Simulation summary

Q: What does r2SCAN give for Zn$_{17}$ScLa$_{17}$GeSi$_{18}$ [#6]?
A: The mass density is 5.65 g/cc, the signed distance to the hull of all other phases (positive above) is 21 meV atom⁻¹, the cohesive energy is 4.11 eV atom⁻¹ and the density of states at the Fermi level is 0.55 per eV per atom.

Q: What does r2SCAN give for MgBa$_{3}$As$_{2}$F$_{2}$ [#2]?
A: The mass density is 4.87 g/cc, the signed distance to the hull of all other phases (positive above) is 65 meV atom⁻¹ and the cohesive energy is 4.21 eV atom⁻¹.

Task: estimate the r2SCAN result for AcNi2As2 [Imm2].
Answer: mass density 8.64 g/cc, cohesive energy 4.57 eV atom⁻¹ and density of states at the Fermi level 0.467 per eV per atom

Q: What does r²SCAN+rVV10 give for Zr$_{9}$Cs$_{4}$N$_{12}$ [#147]?
A: The mass density is 3.21 g/cc, the signed distance to the hull of all other phases (positive above) is 149 meV atom⁻¹, the cohesive energy is 6.01 eV atom⁻¹ and the density of states at the Fermi level is 0.43 per eV per atom.

Task: estimate the r²SCAN+D4 result for Ta$_{4}$SeS [#99].
Answer: mass density 12.78 g/cc, signed distance to the hull of all other phases (positive above) 33 meV atom⁻¹ and density of states at the Fermi level 0.59 per eV per atom

Q: What does HSEsol give for Hg$_{8}$Cu$_{16}$PbSi$_{7}$Te$_{32}$ [#111]?
A: The mass density is 6.65 g/cc and the signed distance to the hull of all other phases (positive above) is 9 meV atom⁻¹.

Q: What does r²SCAN+U give for TaInMn$_{2}$O$_{6}$ [#146]?
A: The mass density is 6.99 g/cc and the signed distance to the hull of all other phases (positive above) is 21 meV atom⁻¹.

Q: What does r2SCAN give for Ta$_{4}$Ag$_{3}$LiO$_{12}$ [#146]?
A: The mass density is 8.71 g/cc, the signed distance to the hull of all other phases (positive above) is 18 meV atom⁻¹ and the cohesive energy is 6.20 eV atom⁻¹.

Task: estimate the r²SCAN+rVV10 result for SnCu$_{2}$SeS$_{2}$ [#36].
Answer: mass density 5.19 g/cc, signed distance to the hull of all other phases (positive above) 34 meV atom⁻¹, cohesive energy 3.80 eV atom⁻¹ and density of states at the Fermi level 0.00 per eV per atom

Task: estimate the r²SCAN+rVV10 result for Pt$_{2}$Ba$_{3}$Te [#194].
Answer: mass density 7.28 g/cc, signed distance to the hull of all other phases (positive above) 135 meV atom⁻¹ and cohesive energy 4.71 eV atom⁻¹

Q: What does r²SCAN+rVV10 give for InPtZn$_{37}$CuTe$_{40}$ [#6]?
A: The mass density is 5.82 g/cc and the cohesive energy is 2.69 eV atom⁻¹.

Task: estimate the r2SCAN result for MnFeNi4Rh2 [I4/mmm].
Answer: mass density 9.53 g/cc, signed distance to the hull of all other phases (positive above) 30 meV atom⁻¹, cohesive energy 4.83 eV atom⁻¹ and density of states at the Fermi level 0.72 per eV per atom

Q: What does r2SCAN give for CaTiB$_{2}$O$_{6}$ [#148]?
A: The mass density is 3.27 g/cc, the signed distance to the hull of all other phases (positive above) is 7 meV atom⁻¹ and the cohesive energy is 6.66 eV atom⁻¹.

Task: estimate the r²SCAN+U result for Ti$_{11}$NiO$_{24}$ [#21].
Answer: mass density 3.95 g/cc and signed distance to the hull of all other phases (positive above) 46 meV atom⁻¹

Task: estimate the r²SCAN+rVV10 result for AlZnLiS$_{3}$ [#36].
Answer: mass density 2.78 g/cc, signed distance to the hull of all other phases (positive above) 24 meV atom⁻¹ and cohesive energy 3.99 eV atom⁻¹

Q: What does r2SCAN give for Nb$_{4}$HfSi$_{2}$Sb [#140]?
A: The mass density is 8.64 g/cc, the signed distance to the hull of all other phases (positive above) is 23 meV atom⁻¹, the cohesive energy is 6.14 eV atom⁻¹ and the density of states at the Fermi level is 0.44 per eV per atom.

Q: What does r2SCAN give for Sc$_{2}$YSrSi$_{2}$S$_{2}$ [#59]?
A: The mass density is 3.82 g/cc, the signed distance to the hull of all other phases (positive above) is 61 meV atom⁻¹, the cohesive energy is 5.22 eV atom⁻¹ and the density of states at the Fermi level is 0.36 per eV per atom.

Q: What does r2SCAN give for NiCo$_{2}$Fe$_{2}$Ti [#129]?
A: The mass density is 7.68 g/cc, the signed distance to the hull of all other phases (positive above) is 96 meV atom⁻¹, the cohesive energy is 4.89 eV atom⁻¹ and the density of states at the Fermi level is 0.62 per eV per atom.

Task: estimate the r²SCAN+U result for V$_{10}$BaO$_{17}$ [#15].
Answer: mass density 5.03 g/cc and signed distance to the hull of all other phases (positive above) -3 meV atom⁻¹

Task: estimate the r2SCAN result for CsCuHfTe3 [Cmcm].
Answer: mass density 6.44 g/cc, signed distance to the hull of all other phases (positive above) -14 meV atom⁻¹, cohesive energy 3.90 eV atom⁻¹ and density of states at the Fermi level 0.02 per eV per atom

Q: What does r2SCAN give for Re$_{3}$Si [#86]?
A: The mass density is 17.29 g/cc, the cohesive energy is 6.93 eV atom⁻¹ and the density of states at the Fermi level is 0.55 per eV per atom.

Q: What does r²SCAN+rVV10 give for IrSc$_{3}$O$_{7}$ [#20]?
A: The mass density is 5.95 g/cc, the signed distance to the hull of all other phases (positive above) is 59 meV atom⁻¹ and the cohesive energy is 6.53 eV atom⁻¹.

In experiments on SnTe (Fm-3m), the density is 6.44 g/cm³ and the cohesive energy is 568 kJ/mol (heats of formation).
Q: What does r²SCAN+rVV10 give for SnTe [#221]?
A: The mass density is 7.14 g/cc, the signed distance to the hull of all other phases (positive above) is 286 meV atom⁻¹, the cohesive energy is 2.98 eV atom⁻¹ and the density of states at the Fermi level is 0.70 per eV per atom.

Q: What does r²SCAN+rVV10 give for Be$_{2}$ZnS$_{3}$ [#44]?
A: The mass density is 3.13 g/cc, the signed distance to the hull of all other phases (positive above) is 16 meV atom⁻¹ and the cohesive energy is 4.25 eV atom⁻¹.